Calculated properties

At the HSE06 hybrid DFT level, NbTi2Te5Se in Cm (remark: doubtful: it includes the strain energy of another functional's geometry) shows an energy of mixing from NbTi2Te6 and NbTi2Se6 in the C2/m structure of -1.124 meV/atom.